DFT results

compound & case & theory & remark & ferroelectric switching barrier [meV per formula unit] & energy difference between the reversed and initial states at fixed dopant positions [meV per formula unit] & P$_{sp}$ (half the switching charge along c) [μC/cm²] \\
\hline
polar orthorhombic ZrO$_2$ (space group 29) with a cation-site Ce fraction of 6.25% & stress-free, single Zr$_{30}$Ce$_2$O$_{64}$ special quasirandom structure, collective polarization reversal through the Pbcm intermediate with oxygen crossing the cation planes & LDA & not checked against measurements & 131.5 & -0.1 & 68.3 \\
Pca2₁ HfO$_2$ with 6.25% Sc on cation sites, compensated by vacancies on 1.56% of O sites & (001) film, -3% biaxial strain, Hf$_{30}$Sc$_2$O$_{63}$ SQS cell, homogeneous polarization switching via the tetragonal phase & r2SCAN+rVV10 & not checked against measurements & 68.1 & 7.0 & 59.0 \\